Formula & Symmetry & Case & Functional & Remark & Result \\
\hline
zinc-blende InP & F-43m & phosphorus-site silicon (Si$_{P}$), charge 0, spin 1/2, about Cs symmetry, nucleus: In with 3 P at 2.54 to 2.56 Å and 1 Si at 2.65 Å, 2.65 Å from the atom with the most spin & r2SCAN on HSE06 geometries & sensitive to the k-mesh; rough, as it's sensitive to the k-mesh; the isotropic part lacks core polarization; in a test radical the isotropic part was over 25% off the all-electron value & isotropic hyperfine coupling constant a$_{iso}$ for ¹¹⁵In -20.2 MHz; anisotropic ¹¹⁵In hyperfine interaction constant b (A∥ = a + 2b) 43.6 MHz \\
post-reactive complex for MoH$_3$Cl$_2$ + AlH$_3$ → MoH$_4$Cl + AlH$_2$Cl (ligand exchange, gas phase) & - & doublet & ωB97M-V//ωB97X-D3(BJ) & not checked against measurements & enthalpy relative to the separated reactants at 298 K -187.4 kJ mol⁻¹ \\
interfacial Mn in the Rh(111)/N-TaN(0001) coincidence interface (N-terminated TaN, WC structure type) & - & substituting on the most open Rh site, one solute atom per 1.00 nm², matched at 16:13 surface cells, rotated by 13.9°, TaN strained by 1.5% and 1.5% & r2SCAN & not checked against measurements; an idealized interface, with no sites tried inside the TaN & ΔE$_{seg}$ (bulk Rh substitutional reference, negative = exothermic segregation) -0.09 eV \\
the gas-phase protolysis ReF6 + HI → ReF5I + HF & - & - & r2SCAN-D4//ωB97X-D3(BJ) & the same calculation in ωB97M-V missed its lab check on transition metals' reaction enthalpies; strong spin-orbit coupling is left out & ΔH$_{rxn}$ at 298 K 11.7 kJ mol⁻¹ \\
substitutional In on one Al site 5.7 Å below the Al-terminated NiAl(100) surface & - & - & r2SCAN+rVV10 on rescaled rev-vdW-DF2 geometries & the same calculation in rev-vdW-DF2 missed its lab check on pure metals; the clean slab may be magnetic & substitution energy of In for Al (In referenced to gas-phase InH$_3$ minus 3/2 H$_2$, Al to solid Al) -0.38 eV \\
wurtzite GaN & P6$_3$mc & gallium-site zinc neighboring gallium-site manganese (Zn$_{Ga}$–Mn$_{Ga}$), charge 0, spin 3/2, about Cs symmetry, nucleus: Mn with 4 N at 1.81 to 1.94 Å, part of the defect and with the most spin & DD-PBE0 on HSE06 geometries & not checked against measurements & e²Qq/h (⁵⁵Mn) 72.1 MHz \\
gaseous GaHF2 & - & name: difluorohydridogallium & binary-encounter-Bethe (BEB) theory on G0W0 levels//ωB97X-D3(BJ) & this method missed its lab check & peak electron-impact total ionization cross section (TICS) 5.60 Å² \\
monoclinic HfO2(001) on amorphous SiO2 & - & Hf atom (bonded to 6 O at 2.04 to 2.17 Å; 2.1 Å from the defect's centre; 1.6 Å into the monoclinic HfO2 from the interface) at an O vacancy (charge +2; 0.7 Å into the monoclinic HfO2 from the interface) in a stack & PBEsol ΔSCF on HSE06 geometries & atoms' shifts narrowly missed their lab check; one small model of the interface; the frozen core made Hf's shifts 21% too large in test molecules & change in the same atom's Hf 4f binding energy on introducing the defect 1.10 eV; Hf 4f core-level shift in the initial-state approximation, with respect to the same atom in the absence of the defect 1.14 eV; final-state term of ΔE$_B$(Hf 4f) relative to the same atom in the defect-free model -0.04 eV \\